Computed values

Q: What does PBE give for orthorhombic HfSnSi2O8 [Imm2] (remark: doubtful: it includes the strain energy of another functional's geometry)?
A: The energy of mixing ΔE_mix (reference states: SnSiO4 and HfSiO4, both in space group I41md) is 3.236 meV per atom.